Task: estimate the optB86b-vdW result for SnY2CaO6 (#146).
Answer: computed smallest direct gap 3.910 eV

Task: estimate the hybrid DFT (HSE06) result for Bi2Se3 (R-3c).
Answer: computed smallest direct gap 1.441 eV
When Bi2Se3 (tetradymite, R-3m) is measured, the band gap is 0.27 eV (298 K).

Task: estimate the HSE06+D3 result for ordered Zr0.5Ti0.5Br4 (#3).
Answer: computed smallest direct gap 3.174 eV

Task: estimate the hybrid DFT (HSE06) result for CuBiSe2 (R3m).
Answer: computed smallest direct gap 0.662 eV

Q: What does LDA (VWN) give for HfHgF6 (#148)?
A: The computed smallest direct gap is 4.162 eV.

Task: estimate the hybrid DFT (HSE06) result for Th2N2Se (#164) (uniaxial strain ε = -1% along [1-100]).
Answer: computed smallest direct gap 2.456 eV

Q: What does MGGAC give for SnThLi2Se4 (#10) (-3% biaxial strain parallel to (001), zero out-of-plane strain)?
A: The computed smallest direct gap is 0.872 eV.

Q: What does r2SCANh give for cubic perovskite YbCsCl3 (#221) (+2.4% [110] uniaxial strain, lateral dimensions fixed)?
A: The computed smallest direct gap is 2.224 eV.

Task: estimate the DFT (r2SCAN) result for MgSrBaB2S6 (#8) (biaxially strained by +2% in the (100) plane).
Answer: computed smallest direct gap 2.161 eV

Task: estimate the r2SCAN+rVV10 result for Cd3TeS2 (#5).
Answer: computed smallest direct gap 1.092 eV

Task: estimate the PBEsol+D3(BJ) result for In2Zn2MgSe6 (#1) (+2% biaxial strain parallel to (100), zero out-of-plane strain).
Answer: computed smallest direct gap 0.849 eV

Q: What does DFT (LDA) give for half-Heusler PdYSb (#216)?
A: The computed smallest direct gap is 1.155 eV.

Q: What does hybrid DFT (HSE06) give for CsSe (#187)?
A: The computed smallest direct gap is 2.397 eV.

Q: What does r2SCAN+D3(BJ) give for SnSr2I6 (#12) (biaxially strained by -1.5% in the (001) plane)?
A: The computed smallest direct gap is 2.863 eV.

Task: estimate the BLYP result for Sr2Se3 (#109) (at 1 gigapascals).
Answer: computed smallest direct gap 0.363 eV

Task: estimate the MN12-SX result for InAuZr (#216).
Answer: computed smallest direct gap 1.099 eV

Q: What does hybrid DFT (HSE06) give for Zn2Cd4Se2Te3S (#1) (biaxially strained by -1% in the (100) plane)?
A: The computed smallest direct gap is 1.615 eV, the energy relative to the unstrained cell is 1.672 meV/atom and the mean in-plane stress, positive in tension is -0.933 GPa.

Task: estimate the hybrid DFT (HSE06) result for mercury dibromide (#156) (with the lattice vectors of CdBr2).
Answer: computed smallest direct gap 2.449 eV
In the lab, unstrained HgBr2 (Cmc21) shows a band gap of 3.5 eV (end member of Hg(BrxI1-x)2).

Task: estimate the HSE12 result for NaZn2GaO4 (I-42m) (+1% biaxial strain in the (110) plane).
Answer: computed smallest direct gap 3.823 eV

Q: What does hybrid DFT (HSE06) give for MgZnSe2 (Pmma)?
A: The computed smallest direct gap is 2.589 eV.

Task: estimate the hybrid DFT (HSE06) result for ZnCdMg2O4 (#8) (biaxially strained by +0.5% in the (001) plane).
Answer: computed smallest direct gap 2.954 eV

Task: estimate the hybrid DFT (HSE06) result for MgNa2H4 (#139).
Answer: computed smallest direct gap 5.057 eV

Q: What does HISS give for SnCaKRbO4 (#10) (biaxially strained by -1.5% in the (001) plane)?
A: The computed smallest direct gap is 4.841 eV.

Q: What does PBE0 give for GaScAg2Se4 (#82)?
A: The computed smallest direct gap is 3.170 eV, the shear modulus (Hill average) is 12.92 GPa, the Young's modulus (Hill average) is 35.79 GPa, the elastic constant C11 is 62.02 GPa, the elastic constant C12 is 45.40 GPa and the elastic constant C13 is 46.82 GPa.

Q: What does DFT (r2SCAN) give for lanthanum ditelluride (#12) (uniaxial strain ε = +0.75% along [100])?
A: The computed smallest direct gap is 1.210 eV.

Q: What does PBEsol+SOC give for InScSe3 (#11)?
A: The computed smallest direct gap is 0.964 eV.

Task: estimate the evGW0@r2SCAN result for SrCaAl2Si2O8F2 (C2) (-0.75% biaxial strain in the (010) plane).
Answer: computed smallest direct gap 8.467 eV

Task: estimate the DFT (r2SCAN) result for carborundum (#44) (biaxially strained by +1.5% in the (010) plane).
Answer: computed smallest direct gap 2.110 eV
In experiments on unstrained SiC (3C, F-43m), the smallest direct gap is 6.0 eV (298 K).

Q: What does HISS+SOC give for TaAuF6 (#132)?
A: The computed smallest direct gap is 4.073 eV.

Task: estimate the hybrid DFT (HSE06) result for ScInSb2S6 (R3m) (-3% biaxial strain in the (0001) plane).
Answer: computed smallest direct gap 1.304 eV

Task: estimate the TPSSh result for GaIn2NaI4 (#10) (uniaxial strain ε = -1.5% along [001]).
Answer: computed smallest direct gap 1.952 eV

Task: estimate the DD-PBE0 result for Hg2AsI2 (#2).
Answer: computed smallest direct gap 2.447 eV